* cyclo[CH(SiI₂)CHCHCHCH]* ⟶ (Cp)* + SiI₂* on CoSi(100) with mixed Co/Si termination: harmonic transition-state theory on rev-vdW-DF2 (remark: this method missed its lab check on barriers; the barrier may be far too high, as the path may not begin at the reactant's lowest pose) log10 of the backward rate constant in s⁻¹ (300 °C, per site at unit coverages) 4.3
* adsorbate reaction HF* + O* ⟶ OH* + F* on the (111) surface of copper: harmonic transition-state theory on rev-vdW-DF2 (remark: this method missed its lab check on barriers) log10 of the backward rate constant in s⁻¹ (300 °C, per site at unit coverages) 8.1
* HBr(a) → Br(a) + H(a) dissociation step on the Al-terminated Al₃Ta(110) facet: harmonic transition-state theory on RPBE//rev-vdW-DF2 (remark: a lower minimum than the products' lies just after the saddle) log10 of the backward rate constant in s⁻¹ (300 °C, per site at unit coverages) 1.4
* reaction Al(CH2CHCH2)(N(CH3)2)2* → Al(N(CH3)2)2* + CH2CHCH2* on Al/Co-terminated CoAl(110): harmonic transition-state theory on r2SCAN+rVV10//rev-vdW-DF2 (remark: the same calculation in rev-vdW-DF2 missed its lab check on barriers; the slab's lower magnetic state isn't used) log10 of the backward rate constant in s⁻¹ (300 °C, per site at unit coverages) 8.7, log10 of the reaction probability per collision from the gas (300 °C) 0.0